Task: estimate the HSE03 result for the (001) surface of CaPdIn2 (space group Cmcm) (11.6 Å film).
Answer: calculated band gap 0.00 eV

Task: estimate the HSE06 result for the (010) facet of AuK5Cl4 (space group #12) (4.4-Å-thick slab).
Answer: calculated smallest direct gap 4.042 eV

Task: estimate the PET-OMAD-S (machine-learned potential) result for Ba6Mg5Ag (space group Cmmm).
Answer: lowest optical phonon at the zone centre (negative if imaginary) 12.17 cm⁻¹

Q: What does r2SCAN give for the In_Sc^0 defect (site 3 of 5) in ordered Sc0.625In0.25Ga0.125N (space group #8) (32-atom cell, μi = μi(pure element))?
A: The formation energy is 4.68 eV.

Q: What does HSE06 give for the (100) facet of Ga2Ni2Ca (space group #129) (4.1-Å-thick slab) (remark: doubtful)?
A: The work function is 2.70 eV.

Q: What does rev-vdW-DF2 give for the Au_Cu defect in SnCuAg2Se4 (space group #82) (1 in every 4 substituted) (remark: doubtful: it includes the strain energy of another functional's geometry)?
A: The substitution energy is 0.70 eV.

Task: estimate the PET-OMat-S (machine-learned potential) result for MnFe2Ni2 (space group R-3m).
Answer: elastic constant C44 36.93 GPa, Poisson's ratio (Hill average) 0.379, longitudinal speed of sound in a polycrystal 4.978 km/s, transverse speed of sound in a polycrystal 2.199 km/s and elastic Debye temperature 328.4 K

Task: estimate the r2SCAN result for the (001) facet of Zn2Mg (space group #15) (7.2-Å-thick slab).
Answer: density of states within about 0.2 eV of the Fermi level 0.300 states/eV per atom

Q: What does SevenNet-0+D3(BJ) (machine-learned potential) give for the Vac_In^0 defect (site 4 of 4) in In6NP4As (space group #146) (24-atom cell, μi = μi(pure element))?
A: The formation energy is 2.21 eV.

Task: estimate the SevenNet-l3i5 (machine-learned potential) result for the O_i^0 defect in AuMgSe2O6 (space group #2) (30-atom cell, μi = μi(pure element)).
Answer: formation energy -0.12 eV

Task: estimate the PBEsol result for a neutral Sc-on-Ga antisite in Sc2Ga2GeO8 (space group C2/m) (26-atom cell, from the pure elements).
Answer: formation energy -3.99 eV

Task: estimate the BEEF-vdW result for Pt2YSrP2 (space group #164).
Answer: density of states within about 0.4 eV of the Fermi level 0.327 states/eV per atom